Q: What does r²SCAN+rVV10 give for rhombohedral Ac3Rb2AsS4 (R-3m, no. 166) (remark: the crystal is unstable)?
A: The energy to give off solid S is 3.73 eV per S atom.

Task: estimate the r²SCAN result for cubic Ir3Y4 (I-43d, no. 220).
Answer: energy of formation -0.8 eV/atom

Q: What does r²SCAN+U give for monoclinic Ni2NaO3 (P2/m, no. 10)?
A: The volume is 9 Å³/atom.

Q: What does r²SCAN give for LaPd2Al3 (C2/m)?
A: The net moment is 0.0 μB/atom.

Q: What does r²SCAN give for tetragonal NpK2O4 (I4/mmm, no. 139)?
A: The volume is 17 Å³/atom.

Q: What does r²SCAN+U give for rhombohedral Cr3AlMg2O8 (R-3m, no. 166)?
A: The largest atomic moment is 2.44 μB, the magnetisation is 0.00 T and the lead of parallel spins over the best other order is -20 meV per magnetic atom.

Q: What does r²SCAN give for rhombohedral PbInTi6 (R-3m, no. 166)?
A: The largest atomic moment is 1.40 μB, the magnetisation is 0.35 T, the size of the spin polarisation at Fermi level is 25 % and the lead of parallel spins over the best other order is 37.8 meV per magnetic atom.

Q: What does GGA-PBE give for SrMg (Pm-3m)?
A: The volume is 37 Å³/atom.

Task: estimate the r²SCAN+rVV10 result for gallium pollucite (GaCsSi2O6) (I41/a, no. 88).
Answer: energy of formation -2.8 eV/atom

Task: estimate the r²SCAN result for tetragonal SnK2Te5 (I4/mcm, no. 140).
Answer: calculated band gap 1.0 eV

Task: estimate the r²SCAN+rVV10 result for orthorhombic HgBa2As2 (Pnnm, no. 58).
Answer: energy of formation -1.0 eV/atom

Task: estimate the r²SCAN+U result for rhombohedral U3Ce2Ba2O11 (R-3m, no. 166).
Answer: volume 16 Å³/atom

Q: What does r²SCAN+rVV10 give for tetragonal UThSb4 (P4mm, no. 99)?
A: The density is 9.31 g/cm³, the energy above competing phases is -4 meV/atom, the cohesive energy is 4.66 eV/atom and the states at Fermi level is 0.39 per eV per atom.

Task: estimate the r²SCAN result for rhombohedral AlRe5HfLu2 (R-3m, no. 166).
Answer: density 15.58 g/cm³, cohesive energy 6.67 eV/atom and states at Fermi level 0.57 per eV per atom

Task: estimate the HSE result for monoclinic La2OC2N4 (C2/c, no. 15).
Answer: calculated band gap 4.0 eV

Q: What does r²SCAN+rVV10 give for PaUO5 (Pmma)?
A: The largest atomic moment is 0.88 μB, the magnetisation is 0.00 T and the lead of parallel spins over the best other order is -8 meV per magnetic atom.